Simulation summary

According to DFT-HSE06, a tin atom occupying an aluminum lattice site in AlN (charge 0, spin 1/2, about Cs symmetry, nucleus: Al with 4 N at 1.88 to 1.89 Å, 3.06 Å from the atom with the most spin, mean of 2 alike) (remark: this charge is never the stable one; the isotropic part lacks core polarization) has a principal ²⁷Al hyperfine coupling of smallest magnitude of -7.49 MHz, an intermediate-magnitude principal value of the ²⁷Al hyperfine tensor of -8.06 MHz and a largest-magnitude principal value of the ²⁷Al hyperfine tensor of -8.54 MHz.